DFT results

Task: estimate the r²SCAN result for triclinic Y<sub>4</sub>AuAsSe<sub>2</sub> [P-1].
Answer: formation enthalpy -1.72 eV per atom

Q: What does LDA give for C12H10N2Te2 [P1] (remark: doubtful: it includes the strain energy of another functional's geometry)?
A: The formation enthalpy is 0.09 eV per atom.

Q: What does PET-OMat-S (machine-learned potential) give for rhombohedral ordered Cd<sub>0.75</sub>Hg<sub>0.25</sub>S<sub>0.5</sub>Se<sub>0.5</sub> [R3m]?
A: The formation enthalpy is -0.50 eV per atom.

Task: estimate the optPBE-vdW result for rhombohedral CdP<sub>2</sub> [R3m].
Answer: formation enthalpy 0.06 eV per atom

Q: What does MACE-MPA-0 (machine-learned potential) give for triclinic Cs<sub>2</sub>CdPbO<sub>4</sub> [P-1]?
A: The formation enthalpy is -1.23 eV per atom.

Task: estimate the rMS-RPBEl result for monoclinic Pb<sub>3</sub>Be<sub>3</sub>S<sub>2</sub>Se<sub>4</sub> [Cm] (remark: doubtful: it includes the strain energy of another functional's geometry).
Answer: formation enthalpy -0.47 eV per atom

Q: What does MS-PBEl give for tetragonal SrZn<sub>4</sub>Ge<sub>3</sub> [P4/mmm]?
A: The formation enthalpy is -0.20 eV per atom.

Task: estimate the MACE-MPA-0 (machine-learned potential) result for monoclinic Cu<sub>2</sub>ZnGeSTe<sub>3</sub> [Cm].
Answer: formation enthalpy -0.26 eV per atom

Q: What does SevenNet-0 (machine-learned potential) give for rhombohedral TaMoCN [R-3m]?
A: The formation enthalpy is -0.50 eV per atom.

Task: estimate the r²SCAN result for orthorhombic BaIr [Cmcm] (remark: doubtful).
Answer: formation enthalpy -0.31 eV per atom

Task: estimate the PBEsol result for trigonal PtIrNi [P3m1].
Answer: formation enthalpy 0.08 eV per atom

Q: What does r²SCAN give for monoclinic PdGe<sub>2</sub> [C2/m]?
A: The formation enthalpy is -0.12 eV per atom.

Q: What does r²SCAN give for monoclinic In<sub>2</sub>Te<sub>5</sub> [C2/m] (remark: doubtful: it relaxed to a cell whose proportions differ from the given one's by over 8%)?
A: The formation enthalpy is -0.13 eV per atom.
Measurements on In2Te5 (phase not stated) find a formation enthalpy of -175.3 kJ/mol (298.15 K).

Task: estimate the LDA result for tetragonal In<sub>2</sub>HfBr<sub>5</sub>I [I4mm] (remark: doubtful: it includes the strain energy of another functional's geometry).
Answer: formation enthalpy -1.27 eV per atom

Task: estimate the PBEsol result for RuNiCu3Al5 [P4mm].
Answer: formation enthalpy -0.43 eV per atom

Task: estimate the PBEsol result for tetragonal CdPtAu<sub>6</sub> [I4/mmm].
Answer: formation enthalpy -0.07 eV per atom